Computed values

Formula	Symmetry	Case	Functional	Remark	Result
NaYGe2O6	P4/mmm	-	DFT-PBEsol	-	hole effective mass (harmonic mean over directions) 1.802 m0
LuScO3	P3m1	-	DFT-PBE	-	hole effective mass (harmonic mean over directions) 0.810 m0
PbCd5S2Se4	Cm	under uniaxial strain of +0.75% in the [010] direction	DFT (r2SCAN)	doubtful	hole effective mass (harmonic mean over directions) 0.940 m0
smithsonite (ZnCO3)	R-3c	-	DFT (LDA)	-	hole effective mass (harmonic mean over directions) 1.647 m0
MgCd3Zn4O8	Pm	+2.25% uniaxial strain along [001]	DFT-PBEsol	doubtful: the gap is so narrow that the bands may be inverted	hole effective mass (harmonic mean over directions) 0.254 m0
Ca4P2O	I4/mmm	(110) biaxial strain, ε∥ = +2.25%, ε⊥ = 0	DFT-PBE	-	hole effective mass (harmonic mean over directions) 0.531 m0
ordered GeS0.125Se0.5Te0.375	Pm	under uniaxial strain of +1.5% in the [010] direction	DFT (LDA)	-	hole effective mass (harmonic mean over directions) 0.357 m0
ordered Sn0.25Si0.75O2	C2/m	biaxially strained by +1% in the (100) plane	DFT (r2SCAN)	-	hole effective mass (harmonic mean over directions) 1.339 m0; strain energy Es 2.761 meV/atom; average in-plane normal stress (+ tensile, − compressive) 5.354 GPa
ordered Ge0.5Si0.5O2	Fmmm	at p = 4 GPa	GLLB-SC	doubtful	hole effective mass (harmonic mean over directions) 2.136 m0
ordered MgIn0.5Al1.5O4	Cm	biaxially strained by -2.4% in the (100) plane	DFT-PBEsol	doubtful	hole effective mass (harmonic mean over directions) 3.944 m0
Ba3ZrTi2O9	Pmm2	under uniaxial strain of -1.6% in the [010] direction	DFT-PBEsol	doubtful	hole effective mass (harmonic mean over directions) 1.301 m0
ZnInGaTe4	C2	biaxially strained by -1.5% in the (001) plane	DFT (r2SCAN)	-	hole effective mass (harmonic mean over directions) 0.240 m0; strain energy Es 3.795 meV/atom; average in-plane normal stress (+ tensile, − compressive) -1.202 GPa
Sr2HfTiO6	Amm2	-	LAK	doubtful	hole effective mass (harmonic mean over directions) 1.425 m0
ordered PbHf0.5Zr0.5O3	P4/mmm	-	DFT-PBEsol	doubtful	hole effective mass (harmonic mean over directions) 1.614 m0
ordered PbHf0.5Ti0.5O3	Pmm2	-	DFT-PBE	doubtful	hole effective mass (harmonic mean over directions) 0.495 m0
RbOH	P21/m	biaxially strained by -0.75% in the (010) plane	DFT (r2SCAN)	-	hole effective mass (harmonic mean over directions) 1.998 m0
Pb2CO3Br2	P4/mbm	-	DFT (r2SCAN)	-	hole effective mass (harmonic mean over directions) 0.869 m0
MgFBr	P63/mmc	under uniaxial strain of -1.2% in the [1-100] direction	DFT (r2SCAN)	-	hole effective mass (harmonic mean over directions) 1.645 m0; strain energy Es 0.079 meV/atom; stress along the uniaxial loading direction (positive for tension) -0.041 GPa
GeSi5	P2/m	at p = 2 GPa	DFT (LDA)	-	hole effective mass (harmonic mean over directions) 0.205 m0
ordered CsGeCl1.5Br1.5	Cm	at p = 1 GPa	DFT-PBEsol	-	hole effective mass (harmonic mean over directions) 0.048 m0
ordered Cd0.25Zn0.75S0.5Te0.5	Cmm2	-	AM05	-	hole effective mass (harmonic mean over directions) 0.233 m0
Li2HfTeO6	R3	-	DFT-PBEsol	doubtful: two programs disagree under PBEsol	hole effective mass (harmonic mean over directions) 2.443 m0
ordered BaZr0.5Ti0.5O3	P4/mmm	under uniaxial strain of +3% in the [001] direction	DFT-PBEsol	doubtful	hole effective mass (harmonic mean over directions) 1.417 m0
LiNbO3	C2/m	biaxially strained by -0.75% in the (010) plane	DFT (LDA)	-	hole effective mass (harmonic mean over directions) 1.540 m0